Simulation summary

According to DFT-PBEsol, Al$_8$P$_5$As$_3$ (Amm2, no. 38) (Amm2 configuration, 54% heteroatomic pairs) has an E − E(Amm2 order, 38% unlike pairs) of 0.324 meV/atom.